With GW (G0W0@PBE), we obtain for CaMg2Sb2 in P-3m1 a theoretical smallest direct gap of 2.011 eV.
With LDA, we obtain for TaNbN2 in P-62m a density of states within about 0.4 eV of the Fermi level of 0.095 states/eV per atom.